Computed values

crystal; symmetry; functional; remark; average electron effective mass [mₑ]
monoclinic AuGaSeS; C2, no. 5; r²SCAN+D3(BJ); -; 0.65
rhombohedral MgSbO₃; R3̄, no. 148; TASK; -; 0.67
rhombohedral Al₅PSb₄; R3m, no. 160; r²SCAN; -; 0.18
trigonal GeInSbSe; P3m1, no. 156; r²SCAN+D3(BJ); doubtful; 0.13
trigonal sodium thorium antimonide (Na₂ThSb₂); P3̄m1, no. 164; GGA-PBEsol; -; 0.49
Li2YScSe2S2; P2/m; GGA-PBEsol; doubtful; 0.46
monoclinic Ga₂AlB₂P₅; Cm, no. 8; GGA-PBEsol; -; 0.35
cubic trigold nitride (Au₃N); Pm3̄m, no. 221; MN15-L; -; 0.31
BeCdSe2; Pmc21; MGGAC; -; 0.23
hexagonal silver copper gallium oxide (AgCuGa₂O₄); P6̄m2, no. 187; r²SCAN-L; -; 0.44
Ba3CaSe4; Cmmm; mBEEF; doubtful; 0.47
monoclinic Li₂SrSnTe₃Se; Cm, no. 8; r²SCAN; -; 0.35